Calculated properties

* Hf2Nb3V3S12 (space group P1): LDA (remark: doubtful: it includes the strain energy of another functional's geometry) energy of mixing from HfNb3S6 and HfV3S6 in the R-3 structure 7.616 meV/atom